We ran r2SCAN meta-GGA on cadmium sulphite (space group P21/c) and found that its conduction-band effective mass is 0.90 m_0.
When rhombohedral K$_{2}$Hg(SeO$_{3}$)$_{2}$ (space group R$\bar{3}$m) is calculated with r2SCAN meta-GGA, the conduction-band effective mass is 0.53 m_0.
We ran r2SCAN+rVV10 on tetragonal Rb$_{2}$EuMgBi$_{2}$ (space group P$\bar{4}$m2) and found that its conduction-band effective mass is 0.41 m_0.
We ran r2SCAN meta-GGA on Rb3RuH7 (space group Fmm2) and found that its conduction-band effective mass is 0.87 m_0.